Simulation summary

At the PBEsol level, MgPd₂Sn₂ in P3̄m1 shows a ρ of 8.12 g/cm³ and a DOS at EF of 0.22 per eV per atom.
According to vdW-DF-cx, PbTa₂S₄ in R3̄m has a ρ of 8.20 g/cm³, a decomposition energy ΔEd (compound minus competing phases) of 34 meV per atom and a DOS at EF of 0.61 per eV per atom.
At the r²SCAN level, ScAl₂O₃N in R3m shows a ρ of 3.68 g/cm³, a decomposition energy ΔEd (compound minus competing phases) of 35 meV per atom and a cohesive energy of 6.49 eV per atom.
According to r2SCAN+rVV10, Sr2C6P in P-3m1 has a ρ of 3.41 g/cm³, a decomposition energy ΔEd (compound minus competing phases) of -63 meV per atom, a cohesive energy of 6.42 eV per atom and a DOS at EF of 0.18 per eV per atom.